Computed values

Calculations on PbZr2O2 in I4/mmm, tetragonal with r²SCAN (remark: the magnetic order is undecided) yield a net magnetic moment μ of 0.0 μ_B/atom. Calculations on ZrGe2 in Fddd with r²SCAN yield a bulk resistivity times mean free path, ρ_0λ of 13.8 10⁻¹⁶ Ω m², a ρ_0λ along the optimal transport axis of 11.8 10⁻¹⁶ Ω m², a highest ρλ among the transport axes of 15.8 10⁻¹⁶ Ω m² and a net transport spin polarization along the majority-spin direction of 0.00 %. Calculations on CaMn2O4 in Fddd with r2SCANh yield a largest site-resolved magnetic moment of 3.25 μB, a saturation magnetic polarisation J_s of 0.00 T and an E(lowest non-FM order) − E(FM) of -64 meV per magnetic atom. As measured, CaMn2O4 (orthorhombic, Pbcm) has an ordered moment of 3.6 μB (for Mn, 4.2 K). Calculations on Ba122 in I4/mmm, tetragonal with r²SCAN yield a formation energy of -0.7 eV per atom. Calculations on Rb4InHf2SnTaO12 in P3m1, trigonal with r²SCAN yield a formation energy of -2.6 eV per atom. Calculations on Ti3TaO2 in Cmcm with r²SCAN yield a largest site-resolved magnetic moment of 0.70 μB, a saturation magnetic polarisation J_s of 0.00 T, a magnitude of the spin polarisation of the Fermi-level density of states of 0.00 % and an E(lowest non-FM order) − E(FM) of -28 meV per magnetic atom. Calculations on K4Hg2PoSe in Amm2 with HSE06 yield a calculated minimum direct energy gap of 0.33 eV and a calculated band gap with SOC of 0.00 eV. Calculations on TiCoAs in Pnma, orthorhombic with r²SCAN yield a decomposition energy ΔE_d (compound minus competing phases) of 95 meV per atom and a total DOS at the Fermi energy of 0.19 per eV per atom. Calculations on MgGa2Te4 in I-4 (start: r²SCAN) with GW (G₀W₀@r2SCAN) yield a calculated bandgap of 2.6 eV. With HSE06, we obtain for Si2HCl in P3m1, trigonal a calculated bandgap of 2.6 eV. With HSE06, we obtain for Sr2P2Se6 in P2_1/c, monoclinic a calculated minimum direct energy gap of 3.23 eV, a calculated band gap with SOC of 3.21 eV, a volumetric mass density of 4.29 g cm⁻³ and a decomposition energy ΔE_d (compound minus competing phases) of -137 meV per atom. Calculations on a neutral O vacancy in Ag5Ga6O12 in Pmmn with r²SCAN yield a change in total cell magnetization due to one vacancy of 0.00 μB.